Calculated properties

amorphous InGaZnO$_4$, nearest metal to an H on metal at an O vacancy holding two H (charge 0); HSE06 on r2SCAN geometries (remark: such values missed their lab check, which had only other elements; a learned potential made the glass; some sites include a lasting rearrangement of the glass); size of the quadrupole coupling C_Q of ¹¹⁵In (mean over 8 sites where that is In): 358 MHz; size of the quadrupole coupling C_Q of ¹¹⁵In (lowest of 8 sites where that is In): 160 MHz; size of the quadrupole coupling C_Q of ¹¹⁵In (highest of 8 sites where that is In): 597 MHz; scatter (1σ) of the size of the quadrupole coupling C_Q of ¹¹⁵In (over 8 sites where that is In): 141 MHz